Calculated properties

| Compound | Space group | Case | Theory | Remark | Top optical phonon [cm⁻¹] |
|---|---|---|---|---|---|
| CsCl-type RuSi | Pm-3m | +3% biaxial strain in the (110) plane | r2SCAN | without LO-TO splitting | 270 |